1. AgAsK$_{2}$O$_{4}$ (I$\bar{4}$, #82): r2SCAN with spin–orbit coupling SOC-corrected r2SCAN band gap 2.06 eV
2. K$_{2}$Ta$_{3}$Cl$_{9}$ (potassium tantalum chloride) (C2/m, #12): r2SCAN with spin–orbit coupling SOC-corrected r2SCAN band gap 1.35 eV
3. Ca$_{2}$MgBiSb (calcium magnesium bismuth antimonide) (Cmc2$_{1}$, #36): r2SCAN with spin–orbit coupling SOC-corrected r2SCAN band gap 0.25 eV
4. astatine monoiodide (AtI) (Cmcm, #63): r2SCAN with spin–orbit coupling SOC-corrected r2SCAN band gap 0.90 eV
5. ordered Rb$_{0.5}$K$_{1.5}$TeO$_{3}$ (P$\bar{3}$, #147): r2SCAN with spin–orbit coupling SOC-corrected r2SCAN band gap 3.88 eV
6. C16H26N2S2 (P-1): r2SCAN with spin–orbit coupling SOC-corrected r2SCAN band gap 3.31 eV
7. F$_{8}$GaGe$_{2}$K (P$\bar{1}$, #2): r2SCAN with spin–orbit coupling SOC-corrected r2SCAN band gap 4.50 eV
8. LaTaN3 (P1): r2SCAN with spin–orbit coupling SOC-corrected r2SCAN band gap 1.69 eV
9. Rb$_{5}$CuSb$_{2}$ (rubidium copper antimonide) (R$\bar{3}$m, #166): r2SCAN with spin–orbit coupling SOC-corrected r2SCAN band gap 1.17 eV
10. Ba$_{3}$S$_{2}$Se (Immm, #71): r2SCAN with spin–orbit coupling SOC-corrected r2SCAN band gap 2.36 eV
11. BaTiN2 (#129): r2SCAN with spin–orbit coupling SOC-corrected r2SCAN band gap 1.00 eV
12. Sr$_{4}$Nb$_{2}$O$_{9}$ (strontium niobium oxide) (Immm, #71): r2SCAN with spin–orbit coupling SOC-corrected r2SCAN band gap 3.35 eV